{"compound": "HfSiO4", "space_group": "I41/amd, no. 141", "system": "Ti-H pair (Ti(Hf)–H(i)), charge 0, spin 1/2, about C1 symmetry, nucleus: O with 1 Si at 1.61 Å, 1 Ti at 2.09 Å and 1 Hf at 2.21 Å, 2.09 Å from the atom with the most spin", "method": "r²SCAN on HSE06 geometries", "oxygen-17 quadrupole coupling constant (QCC) [MHz]": 2.83, "atomic spin population (Voronoi partitioning) [electrons]": 0.022}
{"compound": "alpha-Al2O3", "space_group": "R-3c, no. 167", "system": "Ca-Cu pair (Ca(Al)–Cu(i)), charge -1, spin 1/2, about C3 symmetry, nucleus: O with 4 Al at 1.83 to 2.02 Å, 4.82 Å from the atom with the most spin, mean of 3 alike", "method": "r²SCAN on HSE06 geometries", "remark": "this charge is never the stable one", "oxygen-17 quadrupole coupling constant (QCC) [MHz]": 2.02, "atomic spin population (Voronoi partitioning) [electrons]": 0.002}
{"compound": "monoclinic HfO2", "space_group": "P21/c, no. 14", "system": "C-Nb pair (C(O)–Nb(Hf)), charge +2, spin 1/2, on the O site with 3 Hf at a mean 2.08 Å, about C1 symmetry, nucleus: O with 1 Nb at 1.99 Å and 2 Hf at 2.12 to 2.20 Å, 2.59 Å from the atom with the most spin", "method": "r²SCAN on HSE06 geometries", "oxygen-17 quadrupole coupling constant (QCC) [MHz]": -1.80, "atomic spin population (Voronoi partitioning) [electrons]": 0.067}
{"compound": "monoclinic ZrO2", "space_group": "P21/c, no. 14", "system": "Se replacing O, charge +3, spin 1/2, on the O site with 3 Zr at a mean 2.09 Å, about C1 symmetry, nucleus: O with 1 Se at 1.90 Å and 3 Zr at 2.23 to 2.26 Å, 1.9 Å from the atom with the most spin", "method": "r²SCAN on HSE06 geometries", "remark": "this charge is never the stable one", "oxygen-17 quadrupole coupling constant (QCC) [MHz]": -6.30, "atomic spin population (Voronoi partitioning) [electrons]": 0.086}
{"compound": "α-quartz SiO2", "space_group": "P3221, no. 154", "system": "Hf-Zr pair (Hf(Si)–Zr(Si)), charge -1, spin 1/2, about C1 symmetry, nucleus: O with 1 Si at 1.59 Å and 1 Hf at 1.95 Å, 4.65 Å from the atom with the most spin", "method": "r²SCAN on HSE06 geometries", "remark": "a lower, rearranged state exists", "oxygen-17 quadrupole coupling constant (QCC) [MHz]": -2.61, "atomic spin population (Voronoi partitioning) [electrons]": 0.019}
{"compound": "rutile GeO2", "space_group": "P42/mnm", "system": "Si on Ge's site next to a vacancy of Ge, charge -2, spin 1, about C1 symmetry, nucleus: O with 2 Ge at 1.90 to 1.91 Å, with the most spin", "method": "PBEsol on HSE06 geometries", "remark": "the sign means little, as η is near 1", "oxygen-17 quadrupole coupling constant (QCC) [MHz]": -6.80}